DFT results

TaSi2C3 (P3m1), (11-20) surface, 9.5 Å film by LDA => computed band gap E_g 0.00 eV
(0001)-oriented D019 Fe3Ga surface (P6_3/mmc), 4.1 Å film by r²SCAN (remark: doubtful: it includes the strain energy of another functional's geometry) => γ_surf 1.78 J/m2
As2Ga3InP2 (P1) by HSE03 => computed band gap E_g 1.48 eV
Hf3Se8Zr, 2D sheet by r²SCAN => heat of formation -1.55 eV per atom
(11-20)-oriented Al3As2Sb surface (P3m1), 4.2 Å film by HSE06@PBE => computed E_g^dir 2.548 eV
cubic Laves phase Al2Sc, neutral Al antisite on the Sc site, 24-atom cell by PBEsol => near-Fermi-level density of states (DOS, window half-width ≈ 0.4 eV) 0.517 states/eV per atom
(11-20)-oriented MoN2Ti surface (P-6m2), 4.3 Å film by PET-OMAD-S (machine-learned potential) => γ_surf 2.79 J/m2
Br2CoCrS2 (Pmm2), 2D sheet, 1 layer by LDA (remark: doubtful) => work function Φ 5.95 eV
Al3Ni2Ru (Cmmm) by r²SCAN => heat of formation -0.74 eV per atom
AlGa2P3 (P3m1), neutral Al vacancy (site 1 of 2), 36-atom cell by PBE (remark: doubtful) => net spin magnetisation per cell 0.120 μB, largest atomic spin magnetic moment 0.017 μB
Ge2Si2TaW (Amm2) by PET-MAD-S 1.6 (machine-learned potential) => lowest zone-centre optic mode frequency (negative when imaginary) 138.7 cm⁻¹
HfTi7N4 (Amm2), C substituting for N (site 1 of 3), 1 in 8 by PBEsol => near-Fermi-level density of states (DOS, window half-width ≈ 0.4 eV) 0.510 states/eV per atom
3R-MoSSe (R3m) by optB86b-vdW (remark: doubtful: it includes the strain energy of another functional's geometry) => heat of formation -0.86 eV per atom
Li3Te3Tl (Pm-3m) by WC => near-Fermi-level density of states (DOS, window half-width ≈ 0.4 eV) 0.367 states/eV per atom
Ge3La2Ni2Pd2Zn3 (P-3m1) by PBEsol => heat of formation -0.53 eV per atom
(11-20)-oriented θ-NTa surface, 5.9 Å film by WC (remark: doubtful: it includes the strain energy of another functional's geometry) => γ_surf 3.47 J/m2
MoTaW (I4mm) by PBEsol => cell parameter a 3.177 Å, cell parameter along the c axis 9.581 Å, crystal density 15.82 g cm⁻³, mean nearest-neighbor separation 2.734 Å, shortest interatomic distance 2.716 Å
(11-20)-oriented CdHgSe2 surface (P3m1), 4.3 Å film by PBEsol => γ_surf 0.20 J/m2
Al2As5BIn2 (Cm) by PBEsol => shortest interatomic distance 2.079 Å
AgCd5In2 (I4/mmm) by PBEsol => average volume per atom 21.2 Å³/atom
(010)-oriented H4MnNa surface (Cmmm), 6.8 Å film by PBEsol => γ_surf 0.12 J/m2
(11-20)-oriented N2TiZr surface (P-6m2), 6.1 Å film by PW91 (remark: doubtful: it includes the strain energy of another functional's geometry) => γ_surf 2.63 J/m2
(110)-oriented LaLuN2 surface (P4/mmm), 12.4 Å film by LDA => γ_surf 0.62 J/m2
AlGa2InO6 (R3) by HSE06@PBE => computed band gap E_g 3.94 eV